compound & symmetry & system & functional & remark & result & experimental value \\
\hline
CaYCo & Cmcm & FM state & r2SCAN & - & unit-cell edge length a 3.972 Å; unit-cell edge length b 21.96 Å; c 3.877 Å; mass density 3.690 g/cm^3; average nearest-neighbour interatomic distance 2.882 Å & - \\
Hf$_{5}$S$_{2}$Se$_{8}$ & C2/m & - & rev-vdW-DF2 & - & enthalpy of formation -1.4 eV per atom & - \\
MnS$_{6}$F$_{2}$ & C2/m & - & LDA+U & - & net magnetic moment μ 0.6 μB/atom & - \\
Au$_{2}$Ga$_{2}$S$_{3}$Te & C2 & - & PBEsol+D3(BJ) & - & enthalpy of formation -0.3 eV per atom & - \\
Fe2Sn & P63/mmc & - & BEEF-vdW & doubtful: it includes the strain energy of another functional's geometry & enthalpy of formation 0.2 eV per atom & - \\
AuIn5 & Cmmm & - & r2SCAN & - & enthalpy of formation 0.0 eV per atom & - \\
Rb3CsAg2Bi2 & Pm & - & PBEsol & - & elastic Debye temperature θ$_{D}$ 106.0 K & - \\
Ti$_{4}$Ir$_{2}$Si$_{3}$Ge & Imma & - & HSE12+SOC & doubtful: it includes the strain energy of another functional's geometry & ΔE vs. Amm2 order 3.637 meV atom⁻¹ & - \\
Ge$_{2}$Si$_{3}$C$_{2}$ & R3m & - & PET-OMat-S (machine-learned potential) & - & bulk elastic modulus 107 GPa & - \\
Ti$_{4}$CoIr$_{8}$Al$_{3}$ & P4/mmm & under 8 GPa & HSE06 & - & calculated bandgap energy 0.0 eV & - \\
La$_{3}$Y$_{3}$P$_{2}$As$_{4}$ & C2 & [010] axis strained uniaxially by +1.5% & v2-sregTM & - & density of states within about 0.4 eV of the Fermi energy 0.117 states/eV per atom & - \\
InGaAs$_{2}$ & P3m1 & +2.4% (10$\bar{1}$0) biaxial strain & r2SCAN & - & average volume per atom 26 Å³ per atom & - \\
TiNb3C2P2 & P3m1 & - & r2SCAN & - & average volume per atom 13 Å³ per atom & - \\
Y6AgIn5 & Cmmm & +1.6% uniaxial strain along [001] & PBEsol & - & calculated bandgap energy 0.0 eV & - \\
TaVGe & P-62m & - & r2SCAN & - & density of states within about 0.2 eV of the Fermi energy 0.234 states/eV per atom; spin polarisation near the Fermi level -26.17 %; maximum atom-resolved spin moment 1.342 μ_B & - \\
Ta$_{2}$Al$_{3}$ & Cmcm & - & LDA & - & density of states within about 0.2 eV of the Fermi energy 0.575 states/eV per atom & - \\
Cs$_{2}$KAsF$_{6}$ & Fm$\bar{3}$m & - & PBEsol & - & shear modulus (VRH average) 16.33 GPa; Young's modulus (Voigt–Reuss–Hill average) 42.49 GPa; stiffness matrix element C11 70.96 GPa; stiffness matrix element C12 17.87 GPa; stiffness matrix element C44 11.67 GPa & - \\
Pb$_{2}$Mg$_{2}$SSe$_{3}$ & P4mm & +3% (110) biaxial strain & M06-SX & - & calculated smallest valence-to-conduction band gap at the same k-point 1.824 eV & - \\
SrCaIrGaO$_{6}$ & Cm & [001] axis strained uniaxially by -2% & r2SCAN & - & maximum atom-resolved spin moment 1.103 μ_B; energy relative to the unstrained structure 3.226 meV atom⁻¹; uniaxial stress σ (positive in tension) -4.274 GPa & - \\
MoSi2-type Cr$_{2}$Al & - & under 6 GPa & r2SCAN & - & unit-cell edge length a 2.905 Å; c 8.537 Å; mass density 6.039 g/cm^3; average nearest-neighbour interatomic distance 2.422 Å; minimum first-shell distance around Cr 2.340 Å; longest Cr–X distance (X = first-shell neighbor) 2.340 Å & Cr2Al (I4/mmm) at ambient pressure: a = 3.004, c = 8.646 Å (298 K), density = 5.633 g/cm³ (X-ray) \\
Ca$_{3}$RuFe$_{2}$O$_{9}$ & P4/mmm & - & r2SCAN & doubtful & enthalpy of formation -2.2 eV per atom & - \\
Pt$_{3}$Cu$_{5}$ & I$\bar{4}$m2 & - & r2SCAN & - & average volume per atom 13 Å³ per atom & - \\
Pb$_{7}$SSe$_{4}$Te$_{2}$ & R$\bar{3}$m & - & BEEF-vdW & doubtful & hole conductivity effective mass (directional harmonic mean) 0.142 m_0 & - \\
Rb2BaSiSe4 & I-42m & - & SG4 & - & average volume per atom 36 Å³ per atom & - \\
Ba$_{4}$PbBr$_{10}$ & I4/m & - & PBE0 & - & calculated smallest valence-to-conduction band gap at the same k-point 5.506 eV & - \\
Sc$_{6}$Ru$_{4}$FeCo & P4/mmm & [100] axis strained uniaxially by +1% & HSE06 & doubtful: the cell isn't fully relaxed & density of states within about 0.4 eV of the Fermi energy 0.414 states/eV per atom; spin polarisation near the Fermi level -13.50 %; maximum atom-resolved spin moment 3.162 μ_B; energy relative to the unstrained structure -0.966 meV atom⁻¹; uniaxial stress σ (positive in tension) 2.972 GPa & - \\
In$_{3}$Ga$_{2}$Sb$_{4}$As & I$\bar{4}$m2 & - & HSE06 & - & calculated smallest valence-to-conduction band gap at the same k-point 0.204 eV & - \\
SrSb4O6Br2 & I4/mmm & -0.75% biaxial strain in the (001) plane & vdW-DF3-opt1 & - & average volume per atom 18 Å³ per atom & - \\
Mg$_{2}$Ge$_{5}$ZnO$_{8}$ & P4mm & fixed Mg$_{2}$Sn$_{5}$ZnO$_{8}$ cell & rev-vdW-DF2 & - & average nearest-neighbour interatomic distance 2.080 Å; avg. NN distance at the Ge site (4 neighbors) 2.165 Å & - \\
Sr$_{3}$Cu$_{2}$Zn$_{2}$As$_{4}$ & P$\bar{3}$m1 & - & r2SCAN & - & enthalpy of formation -0.9 eV per atom & - \\
Hf4Mo & R-3m & on the lattice of Ta4Mo & r2SCAN & - & density of states within about 0.2 eV of the Fermi energy 0.783 states/eV per atom; shear modulus (VRH average) 71.24 GPa; Young's modulus (Voigt–Reuss–Hill average) 192.2 GPa; stiffness matrix element C11 302.7 GPa; stiffness matrix element C12 163.6 GPa; stiffness matrix element C13 155.9 GPa & - \\
Fe$_{2}$Pt$_{7}$ & P$\bar{6}$2m & - & PBEsol & - & density of states within about 0.2 eV of the Fermi energy 0.767 states/eV per atom; spin polarisation near the Fermi level -13.70 %; maximum atom-resolved spin moment 3.107 μ_B & - \\